Calculated properties

According to LDA, CaOs2As2 (I4/mmm, #139) has a calculated electronic band gap of 0.00 eV. At the HSE06 level, Ge2N2O (Cmc2_1, #36) shows a calculated electronic band gap of 4.43 eV. According to HSE06, tetragonal rutile SnO2 (+3% (100) biaxial strain) has a calculated electronic band gap of 2.56 eV. Measurements on unstrained SnO2 (P42/mnm) find a band gap of 3.6 eV (bulk). At the HSE06 level, Sr2BiBr (R-3m, #166) shows a calculated electronic band gap of 1.17 eV. At the evGW@r2SCAN level, Cd2Si2AsP3 (C2, #5) shows a calculated electronic band gap of 1.86 eV. At the MS0 level, Mn2B (I4/mcm, #140) (+2% (100) biaxial strain) shows a calculated electronic band gap of 0.00 eV. As measured, unstrained Mn2B (phase not stated) has a band gap of 0 eV (a metal, no gap). According to r2SCAN+rVV10, YMo2B6 (P6/mmm, #191) has a calculated electronic band gap of 0.00 eV. According to evGW@r2SCAN, VInF3 (Pm-3m, #221) (ε_biax = -3% in the (111) plane, all other strains zero) has a calculated electronic band gap of 3.09 eV. At the DSH level, normal spinel MgAl2O4 (-2% (110) biaxial strain) shows a calculated electronic band gap of 9.19 eV. At the HSE06 level, SrLa2SnO6 (R3, #146) shows a calculated electronic band gap of 5.11 eV. At the HSE06 level, RbMgN3O6 (R3, #146) shows a calculated electronic band gap of 4.66 eV. At the HSE12s level, L12 MnNi3 (Pm-3m, #221) (+2% strain along the [110] axis, no transverse cell relaxation) shows a calculated electronic band gap of 0.00 eV. As measured, unstrained MnNi3 (ordered fcc, Pm-3m) has a band gap of 0 eV (metallic, no gap).